Simulation summary

## orthorhombic GaPdLu (Pnma)
r2SCAN meta-GGA results
bulk elastic modulus: 112 GPa

## cubic NiHfGe (F-43m)
r2SCAN meta-GGA results
bulk elastic modulus: 157 GPa